Computed values

| crystal | system | functional | remark | result |
|---|---|---|---|---|
| a free-standing (100) film of 6 cation layers cut from polar orthorhombic (Pca21) ZrO2 | polar axis c, with 1 × (3 O replaced by 2 N) on each face per 26 Å² cell | r²SCAN+rVV10 | not checked against measurements; the k-mesh can miss a band edge | electron affinity from the bulk band edge for the surface with the higher vacuum level 3.19 eV; bulk-based EA of the surface with the lower E_vac 3.15 eV |
| a free-standing (011) film of 4 cation layers cut from polar orthorhombic (Pca21) Hf0.5Zr0.5O2 | polar axis c, Hf and Zr in alternate planes, with 1 × (F⁻ added on the positive face and O replaced by F on the negative face) per 37 Å² cell | one-shot HSE06 on r²SCAN+rVV10 orbitals and geometries | not checked against measurements; the k-mesh can miss a band edge | bulk-referenced electron affinity (positive polarization face) 3.51 eV; χ (bulk CBM, P⁻ surface) 1.64 eV |
| a free-standing (110) film of 8 cation layers cut from polar orthorhombic (Pca21) HfO2 | polar axis c, with 3 × (O replaced by 2 F) on each face per 36 Å² cell | r²SCAN+rVV10 | not checked against measurements; it may have no barrier to the lower form; only metastable; the k-mesh can miss a band edge | Eea relative to the bulk conduction-band edge (mean of both sides) 4.95 eV |